DFT results

Q: What does DFT-r2SCAN give for HfCuGa in P-62m?
A: The DOS within ~0.4 eV of EF is 0.295 states/eV per atom.